DFT results

According to r²SCAN, La₆Pt₃C (#14) has an energy of formation of -0.81 eV per atom.
According to r2SCAN+U, CeZr₂F₁₁ (#72) has an energy of formation of -4.17 eV per atom.
According to r²SCAN, La8AgZn2 (C2/m) has an energy of formation of -0.16 eV per atom.
According to r²SCAN, EuAu₂GeSi (#107) has an energy of formation of -0.56 eV per atom.
At the r²SCAN level, NbWFe₄ (#164) shows an energy of formation of 0.06 eV per atom.
According to r2SCAN+U, Li₆PuO₆ (#166) has an energy of formation of -2.35 eV per atom.
At the r2SCAN+rVV10 level, Li₂YInBr₆ (#146) shows an energy of formation of -1.66 eV per atom.
According to r2SCAN+rVV10, CeGdSbI₂ (#156) has an energy of formation of -1.50 eV per atom.
According to r²SCAN, Cs₂PdClF₃ (#38) has an energy of formation of -2.20 eV per atom.
At the r²SCAN level, Eu₃Pd₄As₄ (#47) shows an energy of formation of -1.04 eV per atom.
At the r²SCAN level, Sc₄MgCo (#216) shows an energy of formation of -0.07 eV per atom.
At the r²SCAN level, PtGaAl (#216) shows an energy of formation of -0.81 eV per atom.
According to r2SCAN+rVV10, C₁₀H₁₂N₂O₈S₂ (#2) has an energy of formation of -0.43 eV per atom.
At the r2SCAN+rVV10 level, NaCa2Br5 (Cmcm) shows an energy of formation of -2.12 eV per atom.
At the r²SCAN level, CaNi4Sb12 (Im-3) shows an energy of formation of -0.21 eV per atom.
According to r²SCAN, NiRuAl₂ (#123) has an energy of formation of -0.78 eV per atom.
At the r²SCAN level, TiNiRuAl (#216) shows an energy of formation of -0.73 eV per atom.
At the r²SCAN level, YCuSn2 (P4/nmm) shows an energy of formation of -0.48 eV per atom.
At the r2SCAN+rVV10 level, CdGaBr5 (C2/c) shows an energy of formation of -0.91 eV per atom.
At the r²SCAN level, Ni3PtSi4 (Pm) shows an energy of formation of -0.52 eV per atom.
According to r²SCAN, MnPt₅Au₂ (#139) has an energy of formation of -0.23 eV per atom.
According to r²SCAN, SrCrCuAs₂ (#119) has an energy of formation of -0.67 eV per atom.
At the r²SCAN level, La₂MgFeC (#123) shows an energy of formation of -0.08 eV per atom.
According to r²SCAN, Y6SnS5 (C2/m) has an energy of formation of -2.01 eV per atom.
At the r²SCAN level, Sc₃Pd₂Ag (#123) shows an energy of formation of -0.70 eV per atom.
At the r²SCAN level, Fr4Pb3F10 (I4/mmm) shows an energy of formation of -2.69 eV per atom.
At the r²SCAN level, NpB₄ (#127) shows an energy of formation of -0.60 eV per atom.
At the r2SCAN+rVV10 level, Na₂Sn₃Cl₈ (#12) shows an energy of formation of -1.43 eV per atom.
At the r2SCAN+rVV10 level, Tl₃ThSb₃Se₈ (#166) shows an energy of formation of -0.69 eV per atom.
At the r²SCAN level, Hf₃NiAl₂N (#227) shows an energy of formation of -1.03 eV per atom.
At the r²SCAN level, Bi₃O₄F (#166) shows an energy of formation of -1.50 eV per atom.
At the r²SCAN level, Ca3Ga2Ge4O14 (C2) shows an energy of formation of -2.35 eV per atom.